DFT results

## VWFe4 [F-43m]
DFT (PBEsol) results
formation energy: -0.08 eV/atom

## CaLaCu2Pb2 [P-3m1]
DFT (r2SCAN) results
formation energy: -0.45 eV/atom

## SnC2N2Te2 [P-1]
LAK results
remark: doubtful: it includes the strain energy of another functional's geometry
formation energy: 0.32 eV/atom

## Y8InSb3Te4 [R-3m]
GAM results
remark: doubtful: it includes the strain energy of another functional's geometry
formation energy: -0.62 eV/atom

## Pt4AgPdSi2 [Cm]
DFT-LDA results
remark: doubtful: it includes the strain energy of another functional's geometry
formation energy: -0.44 eV/atom

## Tl2TiFCl4 [P4/mmm]
DFT (r2SCAN) results
formation energy: -1.88 eV/atom

## CeFeGa2 [Cmcm]
DFT (PBEsol) results
formation energy: -0.36 eV/atom

## Zn2ScAl3O8 [Cm]
DFT (r2SCAN) results
formation energy: -2.92 eV/atom

## GdInCl6 [C2/c]
r²SCAN+D3(BJ) results
remark: doubtful: it includes the strain energy of another functional's geometry
formation energy: -2.01 eV/atom

## Fe2Co5 [Immm]
MACE-MPA-0 (machine-learned potential) results
formation energy: 0.03 eV/atom

## CrMoC2 [P-6m2]
hybrid DFT (HSE06) results
formation energy: 0.21 eV/atom

## Mg2Y3Ga [P-3m1]
SevenNet-l3i5 (machine-learned potential) results
formation energy: -0.29 eV/atom